First-principles data

SOGGA gives a Cl_O center (next to 2 Ca and 3 Ti) in CaTi2O4 (No. 63) (1 in every 24 substituted) (remark: doubtful: it includes the strain energy of another functional's geometry) an energy of substitution of 4.7 eV.
r²SCAN gives a Mg_Si center in zircon-type ZrSiO4 (1 in every 6 substituted) an energy of substitution of 7.7 eV.
r2SCAN+rVV10 predicts that a Cu_Fe center in Fe3Al2Ge (No. 194) (1 in every 18 substituted) (remark: doubtful: it includes the strain energy of another functional's geometry) has an energy of substitution of 0.4 eV.
WC predicts that a Zn_Pd center (11-fold site) in Pd2P (No. 157) (1 in every 18 substituted) (remark: doubtful: it includes the strain energy of another functional's geometry) has an energy of substitution of 0.7 eV.
HSE gives Sc substituting for Hf in HfGe2 (P3212) (1 in 9) an energy of substitution of 0.2 eV.
GGA-PBEsol gives a Te_In center in CuAu-ordered copper indium sulfide (1 in every 8 substituted) an energy of substitution of 2.9 eV.
HSE predicts that a Te_S center in Pd2AgS3 (No. 164) (1 in every 18 substituted) (remark: doubtful: it includes the strain energy of another functional's geometry) has an energy of substitution of 0.1 eV.
MACE-MPA-0 (machine-learned potential) predicts that a Li_Co center (site 1 of 2) in orthorhombic dicobalt silicide (1 in every 16 substituted) has an energy of substitution of 0.2 eV.
HSE predicts that a Hg_Al center in NiCu2Al (No. 123) (1 in every 8 substituted) has an energy of substitution of 1.5 eV.
GGA-PBEsol predicts that a Se_P center (next to 4 Ga) in InGa2P2Sb (No. 44) (1 in every 10 substituted) has an energy of substitution of 0.2 eV.
r²SCAN predicts that V substituting for Nb in Ta5Nb2MoC8 (C2/m) (1 in 4) has an energy of substitution of 0.4 eV.
HSE gives Bi substituting for Hg in CdHgSTe (I212121) (1 in 8) (remark: doubtful: it includes the strain energy of another functional's geometry) an energy of substitution of 1.3 eV.